Task: estimate the transition-state theory on rev-vdW-DF2//r2SCAN+rVV10 result for Mo(C6H6)2 adsorbed on a full inhibitor layer of acetylacetone (enol) (bound by Hacac → C5H7O2* + ½ H2; 2.7 per nm²), less one molecule per cell, on W(110) (clean surface) (1.48 nm² cell, gas at 10 Pa) (remark: not checked against measurements; a structure isn't fully relaxed; with estimated vibrations).
Answer: log10 of the equilibrium fractional coverage by the intact molecule, ignoring reactions (250 °C) 0.0